Simulation summary

CoSi₂ (cobalt disilicide) (space group Fm3̄m), cleavage fracture on a (111) plane decorated with Zr_Co substitutional defects, fluorite-type structure, 2.05 Zr per nm² or 1 per 4 primitive cells of the plane, neutral cell, cut between atomic planes 1.53 Å apart, with Si outermost on both sides by DFT-r2SCAN => unrelaxed separation energy at an opening displacement of 0.25 Å 0.365 J m⁻², unrelaxed separation energy at an opening displacement of 0.45 Å 0.905 J m⁻², unrelaxed separation energy at an opening displacement of 0.65 Å 1.448 J m⁻², unrelaxed separation energy at an opening displacement of 0.9 Å 2.011 J m⁻², unrelaxed separation energy at an opening displacement of 1.4 Å 2.671 J m⁻², unrelaxed separation energy at an opening displacement of 2.2 Å 2.994 J m⁻²
AlSb (aluminum antimonide) (space group F4̄3m), cleavage along the (111) plane, cut between atomic planes 2.67 Å apart, with Al outermost on one side and Sb on the other by DFT-r2SCAN => unrelaxed separation energy at an opening displacement of 0.15 Å 0.055 J m⁻², unrelaxed separation energy at an opening displacement of 0.3 Å 0.187 J m⁻², unrelaxed separation energy at an opening displacement of 0.45 Å 0.359 J m⁻², unrelaxed separation energy at an opening displacement of 0.6 Å 0.550 J m⁻², unrelaxed separation energy at an opening displacement of 0.66 Å 0.629 J m⁻², unrelaxed separation energy at an opening displacement of 0.8 Å 0.811 J m⁻²
CdTe (space group F-43m), cleavage on the (100) plane, cut between atomic planes 1.64 Å apart, with Te outermost on one side and Cd on the other by DFT-r2SCAN (remark: may depend on the slab's thickness) => rigid separation energy in the large-separation limit 2.275 J m⁻²
Rh (space group Fm-3m), cleavage through a sheet of La on Rh sites in the (111) plane, 4.0 La per nm² or 1 per 4 primitive cells of the plane, neutral cell, cut between atomic planes 2.19 Å apart by DFT-r2SCAN (remark: r2SCAN probably overstates the clean faces' magnetism) => unrelaxed separation energy at an opening displacement of 0.25 Å 0.293 J m⁻², unrelaxed separation energy at an opening displacement of 0.45 Å 0.737 J m⁻², unrelaxed separation energy at an opening displacement of 0.52 Å 0.904 J m⁻², unrelaxed separation energy at an opening displacement of 0.65 Å 1.213 J m⁻², unrelaxed separation energy at an opening displacement of 0.9 Å 1.760 J m⁻², unrelaxed separation energy at an opening displacement of 1.4 Å 2.572 J m⁻²
BeSe (beryllium selenide) (space group F4̄3m), cleavage along the (111) plane, cut between atomic planes 2.24 Å apart, with Be outermost on one side and Se on the other by DFT-r2SCAN (remark: may depend on the slab's thickness) => rigid separation energy in the large-separation limit 3.751 J m⁻²
LiTaO₃ (lithium tantalate) (space group R3c), cleavage along the (011̄2) plane, LiNbO3-type structure, cut between atomic planes 1.03 Å apart, with Li outermost on one side and O on the other by DFT-r2SCAN => unrelaxed separation energy at an opening displacement of 1.4 Å 2.635 J m⁻², unrelaxed separation energy at an opening displacement of 1.9 Å 3.081 J m⁻², unrelaxed separation energy at an opening displacement of 2.6 Å 3.391 J m⁻², unrelaxed separation energy at an opening displacement of 3.6 Å 3.550 J m⁻²